First-principles data

We ran PW91 on the (11-20) surface of CoCu2 (P-3m1) (6.2 Å film) and found that its magnetization M is 0.53 μB per atom.

When Sn₂S₂SeTe (Cm) is calculated with r2SCAN+D3(BJ), the electronic density of states near the Fermi level (within about 0.4 eV) is 0.172 states/eV per atom.

We ran PBEsol on the KAlMo₂O₈ (101̄0) surface (P3̄m1) (4.9 Å thin film) (remark: doubtful: it includes the strain energy of another functional's geometry) and found that its γ_surf is 2.01 J/m².

When a sheet of As2Se3 (P21/c) (1 layer) is calculated with PBE+D3(BJ), the CBM depth below vacuum is 3.80 eV.